When an O atom (bonded to C and Hf; one of 4 alike) of intact adsorbed Hf(OEt)4 on α-cristobalite SiO$_{2}$ (101) with silanol number α$_{OH}$ = 4.9 nm⁻² (single silanols) (adsorbate coverage of 0.61 per nm²) is calculated with HSE06 ΔSCF on r²SCAN+rVV10 geometries (remark: its lab check passed, but had no case like this; at best metastable, as a reacted form is lower), the O 1s XPS binding energy referred to the vacuum level of the surface before adsorption and calibrated to a single measured peak is 536.54 eV and the O 1s chemical shift referenced to the substrate's own O 1s line is -1.41 eV.